tetragonal (P42/nmc) Hf0.5Zr0.5O2:Be with Be at a cation-site fraction of 6.25% and compensating V_O at an O-site fraction of 3.12%, zero external stress, random alloy modelled by one Hf15Zr15Be2O62 SQS | DFT (r2SCAN) (remark: the same calculation in r2SCAN+rVV10 missed its lab check; the tetragonal cell has distorted in this method) | total energy relative to the ferroelectric orthorhombic phase (Pca21) -13.7 meV per formula unit
amorphous In-Ga-Zn oxide (In:Ga:Zn = 1:3:2), O atom (bonded to 2 Ga and 1 Zn at 1.81 to 2.07 Å) (the lower in coupling of 2 such), defect-free, quenched sample 7 | LAK on r²SCAN geometries (remark: such values missed their lab check; a learned potential made the glass) | ¹⁷O NMR quadrupolar coupling parameter C_Q 3.62 MHz
adsorbed AlCl3 on hydroxylated anatase-TiO2(001), 4.7 terminal OH/nm², 0.78 intact molecules per nm² | r²SCAN+rVV10 (remark: not checked against measurements; the real surface's reconstruction is left out) | E_ad referenced to 0.5 Al2Cl6 -1.51 eV
solid CH3GeNO (SMILES O=C=[N][GeH3]), molecular crystal, space group Pnma, 4 formula units per primitive cell | r²SCAN+rVV10//rev-vdW-DF2 (remark: the same calculation in rev-vdW-DF2 missed its lab check on differences between like compounds) | E_sub (no ZPE or thermal corrections) 60.2 kJ/mol | molar enthalpy of sublimation at T = 298 K 53.9 kJ/mol